| compound | symmetry | case | method | result |
|---|---|---|---|---|
| Cd5Zn(OH)S5Cl | P21/m | (001) surface | HSE06, as a correction to r2SCAN+rVV10 | IP_HSE06 7.63 eV; EA (HSE06, most stable surface) 5.12 eV |
| MgMoN$_{2}$ | No. 194 | - | r²SCAN | shear modulus 202 GPa; elastic modulus 483 GPa |
| Co$_{2}$ZnSb | No. 164 | (0001) face | r²SCAN | surface energy σ 0.09 J/m² |
| HgZnSnGeP$_{4}$ | No. 82 | - | r2SCAN+rVV10 | B$_{0}$ 78 GPa |